DFT results

| compound | system | functional | remark | log10 of the net rate per site in s⁻¹, ignoring competing reactions (150 °C) | log10 of the net rate per site in s⁻¹, ignoring competing reactions (250 °C) | log10 of the net rate per site in s⁻¹, ignoring competing reactions (350 °C) | log10 of the net rate per site in s⁻¹, ignoring competing reactions (450 °C) |
|---|---|---|---|---|---|---|---|
| amorphous SiO₂ (4.1 OH per nm²) that has undergone O-H* + MoO₂Br₂ → O-MoO₂Br* + HBr | reaction MoO2Br* + H2 → MoHOBr(OH)*, at a gas pressure of 10 Pa, in a 1.45 nm² simulation cell | transition-state theory on optB88-vdW//r2SCAN+rVV10 | not checked against measurements; a lower path may exist; one patch of a glass that a learned potential made; the product can fall back, so it assumes a further step that takes 1 s; the slab has a lower form; with estimated vibrations | -15.1 | -13.4 | -13.1 | -12.9 |